N_O in a-InGaZnO4 (cooling rate 3 K/ps) (oxygen site, original nearest neighbors: Zn 1.99 Å, In 2.03 Å, In 2.05 Å) was studied in HISS (remark: a learned potential made the glass; not checked against measurements, and a related check on crystals missed; one site in one model), where its (+/-) transition level below the conduction band equals 1.31 eV and its (+/-) transition level above the valence band equals 2.35 eV. The reaction SiH3Cl → SiH3* + Cl* on amorphous Al2O3 with 7.2×10¹⁴ OH/cm² (1.11 nm² supercell, gas pressure 10 Pa) was studied in transition-state theory on HSE06-D3(BJ)//r2SCAN+rVV10 (remark: r2SCAN+rVV10 missed its lab check on sticking probabilities; a lower path may exist; a product has no bond to the surface, and might desorb; includes a surface proton's move; one patch of a glass that a learned potential made; the product can fall back, so it assumes a further step that takes 1 s; the slab has a lower form; with estimated vibrations), where its log10 of the net turnover frequency in s⁻¹ at 150 °C, neglecting competing reactions equals -3.4, its log10 of the net turnover frequency in s⁻¹ at 250 °C, neglecting competing reactions equals -3.5, its log10 of the net turnover frequency in s⁻¹ at 350 °C, neglecting competing reactions equals -5.1 and its log10 of the net turnover frequency in s⁻¹ at 450 °C, neglecting competing reactions equals -6.3. Within RPBE + transition-state theory with r2SCAN vibrations, niobium disilicide [P6222, hexagonal] (off-stoichiometric, +0.2 at.% Nb) (remark: the same calculation in r2SCAN missed its lab check on diffusion in compounds; a lower path may exist) is found to have an E_a(D_f.u., ⊥ c, 300 °C) for net transport of whole formula units, non-tracer of 2.10 eV, a base-10 logarithm of the in-plane (basal) formula-unit diffusion coefficient for net, non-tracer transport, in cm²/s, at 100 °C of -32.7, a base-10 logarithm of the in-plane (basal) formula-unit diffusion coefficient for net, non-tracer transport, in cm²/s, at 300 °C of -22.7 and a base-10 logarithm of the in-plane (basal) formula-unit diffusion coefficient for net, non-tracer transport, in cm²/s, at 400 °C of -19.9. Within LAK on r2SCAN geometries, InGaZnO4 in the R3m structure with 11.1% Nb occupancy of the Ga positions (dopant density 1.4×10²¹ cm⁻³) (Ga and Zn on separate crystal planes, periodically arranged neutral dopants, cell fixed to the undoped r2SCAN one, site point group m, spin-orbit interaction omitted) (remark: the same calculation in HSE06 missed its lab check; another form is close in energy, and other methods may prefer it) is found to have a BM shift (undoped host, RBA, same electron density n) of 1.323 eV, a rigid-band electron optical effective mass of the undoped host at equal carrier density of 0.466 m0 and a rigid-band unscreened plasma energy of the pristine host at equal electron density of 2.01 eV. Within DFT (r2SCAN), an O atom (bonded to 2 In and 1 Ga; 3.60 Å from the defect) at interstitial H (charge +1; as a hydroxyl; nearest metals Zn at 2.3 Å, Zn at 2.5 Å, In at 2.7 Å, Ga at 2.9 Å and Ga at 3.0 Å) in amorphous 2:2:1 indium-gallium-zinc oxide (remark: not checked against measurements; a learned potential made the glass; includes a lasting rearrangement of the glass; without the cell's charged background, about 0.2 eV higher per unit of positive charge; with the core hole its sign may differ) is found to have an initial-state O 1s core-level shift (CLS) from the mean O binding energy in the defect-free film of -0.59 eV and an O 1s binding energy shift without final-state effects, relative to the same atom in the absence of the defect of 0.25 eV. Ru single atom on pristine GaSe monolayer, free-standing was studied in r2SCAN+rVV10 (remark: not checked against measurements), where its energy barrier for passing through the monolayer from its lowest-energy site equals 3.75 eV. Within RPBE on r2SCAN+rVV10 geometries, one Y atom on free-standing pristine monolayer 1T-SnS2 (remark: the same calculation in r2SCAN+rVV10 missed its lab check; a lower path may be missing; may not be converged) is found to have an energy at the penetration transition state, referenced to the free atom of -3.54 eV. Within LAK on r2SCAN geometries, a Ga atom (bonded to 4 O and 1 H; to 4 O without the defect; 1.65 Å from the defect) at interstitial H (charge -1; as H on metal; nearest metals Ga at 1.6 Å, Ga at 1.7 Å, Ga at 2.5 Å, Ga at 2.6 Å and Ga at 3.2 Å) in amorphous Ga2O3 (remark: such values missed their lab check; a learned potential made the glass; usually not the lowest form at this charge) is found to have a ⁷¹Ga NMR quadrupolar coupling parameter C_Q of -16.4 MHz. The ligand transfer F* + BCl3 → Cl* + BFCl2, which hands Cl to a top Ga atom (originally bonded to 5 F) on (01-12) GaF3 at the fivefold site (2.01 nm² slab cell) was studied in r2SCAN+rVV10 (remark: the saddle may be that of another motion), where its chlorine-gallium distance in the transition-state geometry, for the bond that forms equals 2.17 Å, its boron-fluorine distance in the transition-state geometry, for the bond that forms equals 1.37 Å, its B-Cl separation at the saddle point (bond broken in the reaction) equals 3.18 Å and its lower bound on the imaginary frequency of the transition state equals 30 cm^-1. single Mo atom on unsupported 1H-phase MoTe2 monolayer with one substitutional O at an upper-face Te site (transition-state structure for through-plane migration across the sheet) was studied in r2SCAN+rVV10, where its z coordinate relative to the sheet's mid-plane equals -2.45 Å, its net Bader charge of Mo equals 0.50 e, its Mo magnetic moment (Hirshfeld) equals 2.88 Bohr magnetons, its total magnetisation equals 4 Bohr magnetons, its minimum Mo–Te separation equals 2.53 Å and its nearest-neighbour Mo-Mo distance equals 2.89 Å. Within hybrid DFT (HSE06), substitutional Au on the Mo site in 2H-moly disulfide [P63/mmc, hexagonal] is found to have a highest stable charge q of 0.00 e. HNEt2 adsorbed on Ru(0001), with a full layer of H in fcc hollows (coverage 0.99 per nm², intact) was studied in r2SCAN+rVV10, where its shortest N_ads–Ru_surf bond distance equals 2.73 Å, its largest Δd(C-N) on adsorption equals 0.018 Å and its largest Δd(C-H) on adsorption equals -0.012 Å. Within r2SCAN+rVV10, the reaction O-H* + MoF6 → O-MoF5* + HF on Cu2O(100) with bridging OH at an areal density of 5.6/nm², standing in for copper's native oxide (in-plane cell area 1.43 nm²) (remark: a structure isn't fully relaxed) is found to have a Mo-O distance of the bond formed in the reaction, in the product geometry of 1.86 Å. A lattice Si atom given an initial recoil energy in elemental silicon [Fd-3m, cubic] (E_PKA = 18.8 eV, one run, T = 0 K, 144 atoms, CN = 4 (Si), initial velocity along [-0.49 -1 -0.87], 56° off the PKA→bonded neighbor vector, impact parameter b = 1.4 Å to Si 3.6 Å ahead) was studied in r2SCAN molecular dynamics (remark: from the last frame, without relaxing), where its residual Si vacancy count equals 1, its total number of atoms left in interstitial, off-lattice or antisite positions equals 1, its number of replacement atoms (excluding antisites) equals 1 and its final distance of the primary recoil atom from its original lattice site equals 4.3 Å. Within r2SCAN ΔSCF on r2SCAN+rVV10 geometries, a C atom (in a molecule with no bond to the surface; bonded to 2 H, N and C; one of 8 alike) of intact adsorbed Hf(NEt2)4 on α-cristobalite SiO2(101) with 4.9 single silanols per nm² (coverage 0.61 per nm²) (remark: not checked against measurements; at best metastable, as a reacted form is lower) is found to have a core-level C 1s binding-energy shift (relative to C bonded to 2 H, N and C in gaseous Hf(NEt2)4) of 0.40 eV, an initial-state part of the C 1s shift (relative to C bonded to 2 H, N and C in gaseous Hf(NEt2)4) of 0.82 eV and a final-state (screening) part of the C 1s shift (relative to C bonded to 2 H, N and C in gaseous Hf(NEt2)4) of -0.42 eV. Within RPBE//rev-vdW-DF2, AlHI2 adsorbed on Al-terminated RuAl(100) (remark: the same calculation in rev-vdW-DF2 missed its lab check on binding energies) is found to have a free energy of adsorption with harmonic vibrational contributions at 200 °C and 10 Pa of -0.58 eV, a free energy of adsorption with harmonic vibrational contributions at 300 °C and 10 Pa of -0.30 eV and a free energy of adsorption with harmonic vibrational contributions at 400 °C and 10 Pa of -0.03 eV. An O atom (bonded to 3 Ti of the surface) of reacted OH (split into O (on Ti) and H2O (with OH from the slab, with no bond to the surface)) on TiN(111), with a full layer of O in the places of the next N, and H on one O in three (coverage 1.08 per nm²) was studied in PBEsol ΔSCF on r2SCAN+rVV10 geometries (remark: its lab check passed, but had no case like this; an idealized termination; other products may be lower), where its O 1s core-level binding energy (CLBE, Fermi-level reference, aligned to one measured peak) equals 530.16 eV. Within RPBE + Boltzmann transport, Ni3Sb [Pmmn, orthorhombic] (axes labelled so that a is shorter than b) (remark: the same calculation in r2SCAN missed its lab check) is found to have an electrical resistivity due to phonon scattering at 295 K, current along a of 10.8 μΩ cm, a ρ_b(295 K), phonon-limited of 19.9 μΩ cm, a ρ_c(295 K), phonon-limited of 14.6 μΩ cm and a ρ_ph,avg at 295 K (average over directions) of 14.2 μΩ cm. Within HSE06 on r2SCAN+rVV10 geometries, monoclinic (P21/c) ZrO2 with Y on 6.25% of the cation sites and compensating vacancies on 1.56% of the O sites (clamped to the polar phase's (001) plane at +2% biaxial strain, in its own lowest orientation, one quasi-random Zr30Y2O63 cell) (remark: not checked against measurements) is found to have an energy relative to the polar orthorhombic Pca2_1 film of -91.9 meV per formula unit. Within LAK + Landauer transport, interstitial O solute at the asymmetric 52.2° Σ75 (3 -4 0)/(2 -11 10) boundary in fcc Rh (site no. 3 of 164 in order of increasing energy from a machine-learning potential, 0.92 solutes per nm²) (remark: the same calculation in r2SCAN missed its lab check on pure metals' clean boundaries) is found to have an impurity-induced excess boundary resistance (resistance × area) of 0.006 fΩ m², a RA product of 0.409 fΩ m², a 1 − T̄ for electrons incident from the (3 -4 0) grain (T̄ = mean transmission probability) of 49.1 %, a 1 − T̄ for electrons incident from the (2 -11 10) grain (T̄ = mean transmission probability) of 48.7 % and a G/A (Landauer) of 1.196 ×10¹⁵ S/m². the aqueous reaction H2O + H8O12Si4 (SMILES O[Si]1(O)O[Si](O)(O)O[Si](O)(O)O[Si](O)(O)O1) → Si(OH)3(OSi(OH)2(OSi(OH)2(OSi(OH)3))) (1 M in pure H2O, no dissociation, no explicit solvent waters) was studied in ωB97M-V/C-PCM//B3LYP-D4 (remark: checked against only a few measurements), where its ΔG_rxn at 25 °C equals 16.5 kJ/mol. Within r2SCAN+rVV10//rev-vdW-DF2, acac adsorbed on Co/Si-terminated CoSi(100) (acac: acetylacetonate) (remark: the same calculation in rev-vdW-DF2 missed its lab check; the slab's lower magnetic state isn't used) is found to have a formation energy w.r.t. CH4(g) + H2O(g) + H2(g) of 4.05 eV. gaseous W(CO)2(NH3) (name: amminedicarbonyltungsten) was studied in r2SCAN-D4//ωB97X-D3(BJ), where its ΔE(triplet → singlet) excluding zero-point energy equals 0.25 eV. Within ωB97M-V/SMD//B3LYP-D4, the cleavage of the Si–O bond by HF in water for the SiF3-OSi(OH)2F cluster model of SiO2 (3 added explicit waters, c(etchant) = 1 mol/L, along the associative path) (remark: this method missed its lab check) is found to have an IM3 adduct electronic energy (vs. free reactants) of -76.7 kJ/mol, an electronic energy of TS4 (Si–O bond cleavage) relative to the separated reactants of -58.7 kJ/mol and an electronic energy of the post-reaction complex with respect to the separated reactants of -68.6 kJ/mol.